According to HSE06, the (110) face of CoFe5Ni4 (No. 123) (7.0 Å thick) (remark: doubtful) has a work function of 4.2 eV.